Calculated properties

Ti4AlSn (space group C2/m) / DFT (r2SCAN) / resistivity at 300 K 29.7 μΩ cm
GaTlSSe (space group P6_3mc) / DFT (LDA) / volume 24.5 Å³/atom
CrBi2CuO6 (space group C2/m) / LDA+U (remark: doubtful) / density of states within about 0.4 eV of the Fermi level 0.246 states/eV per atom / spin polarisation near the Fermi level 82.00 % / largest spin moment on one atom 2.301 μB
CdI2 (space group R-3m) / rVV10 / highest zone-centre vibration of the computed cell 129.3 cm⁻¹
CrCo2Te4 (space group P-42m) / BEEF-vdW (remark: not the ground state; doubtful) / density of states within about 0.2 eV of the Fermi level 0.802 states/eV per atom / spin polarisation near the Fermi level 38.65 % / shear modulus (Hill average) 6.58 GPa / Young's modulus (Hill average) 17.02 GPa / elastic constant C11 38.15 GPa / elastic constant C12 1.83 GPa
GaTa2C (space group R3m) / rev-vdW-DF2 / formation energy -0.55 eV/atom
CdHgBeS3 (space group Imm2) / DFT (PBEsol) / transverse speed of sound in a polycrystal 2.070 km/s / elastic Debye temperature 251.7 K
InY2AlN4 (space group I-4) / revTPSS (remark: doubtful) / hole mass (harmonic mean over directions) 2.095 m_e